Calculated properties

With DFT (r2SCAN), we obtain for MgCo2O4 [Pmmn] (-2.4% biaxial strain in the (100) plane) a mean electron effective mass of 1.19 m_e.

With revTPSS, we obtain for In2GaAlP4 [I-4, #82] a mean electron effective mass of 0.13 m_e.

With vdW-DF, we obtain for rutile (TiO2) (+5.4% shear strain between [110] and [001]) (remark: doubtful) a mean electron effective mass of 0.91 m_e. Measurements on unstrained TiO2 (anatase, I41/amd) find an electron mass of 1 m_e (single crystal).

With DFT-PBE, we obtain for hexagonal InGaO3 [P63/mmc] (at 1.5 GPa) a mean electron effective mass of 0.19 m_e.

With DFT-PBE, we obtain for TiSi2O6 [C2, #5] (+2% biaxial strain in the (100) plane) (remark: doubtful) a mean electron effective mass of 4.70 m_e.

Calculations on La2TaSbO8 [Cm, #8] (+1% biaxial strain in the (010) plane) with DFT (r2SCAN) yield a mean electron effective mass of 1.40 m_e.

Calculations on Sr2TiSnO6 [P4/mmm, #123] (on the lattice of Ba2TiSnO6) with DFT-PBE yield a mean electron effective mass of 0.39 m_e.

Calculations on PdAs2 [C2/c, #15] with DFT-PBEsol yield a mean electron effective mass of 0.20 m_e.